Calculated properties

- LaZnGa3 [I4mm]: r²SCAN absolute value of eQV_zz/h at the zinc nucleus 1.09 MHz, max. NQR freq. (Zn) 0.327 MHz
- RbCsCl2F8 [I-4]: r²SCAN absolute value of eQV_zz/h at the rubidium nucleus 3.30 MHz, max. NQR freq. (Rb) 1.65 MHz
- SrSbS3 [Pnma]: r²SCAN absolute value of eQV_zz/h at the antimony nucleus 97.5 MHz, max. NQR freq. (Sb) 29.3 MHz
- BI3 [P6_3/m]: r2SCAN+rVV10 absolute value of eQV_zz/h at the iodine nucleus 1155 MHz, max. NQR freq. (I) 333 MHz
- Ca2LuNbO6 [P21/c]: r²SCAN absolute value of eQV_zz/h at the lutetium nucleus 462 MHz, max. NQR freq. (Lu) 94.6 MHz, EFG Vzz (Nb) 2.20 ×10²¹ V/m², (Vxx − Vyy)/Vzz at the Nb site 1, absolute value of eQV_zz/h at the niobium nucleus 17.0 MHz, max. NQR freq. (Nb) 2.59 MHz
- C4H6ClNO6S2 [P2_12_12_1]: r2SCAN+rVV10 absolute value of eQV_zz/h at the chlorine nucleus 61.8 MHz, max. NQR freq. (Cl) 31.5 MHz
- BaPd2Sn [Pmmn]: r²SCAN absolute value of eQV_zz/h at the palladium nucleus 179 MHz, max. NQR freq. (Pd) 53.6 MHz, EFG Vzz (Sn) 7.77 ×10²¹ V/m², (Vxx − Vyy)/Vzz at the Sn site 0.67
- scheelite-type TcRbO4: r²SCAN absolute value of eQV_zz/h at the technetium nucleus 3.42 MHz, max. NQR freq. (Tc) 0.571 MHz, EFG Vzz (O) 3.55 ×10²¹ V/m², (Vxx − Vyy)/Vzz at the O site 0.11, absolute value of eQV_zz/h at the oxygen nucleus 2.20 MHz, max. NQR freq. (O) 0.658 MHz